First-principles data

r2SCAN-D4//ωB97X-D3(BJ) run on the gas-phase ion-pair formation e⁻ + RuF2(OH) → RuF(OH)⁺ + F⁻ + e⁻ (remark: not checked against measurements; a ground state's spin is unsure) finished: reaction threshold energy from thermochemistry at 0 K = 9.80 eV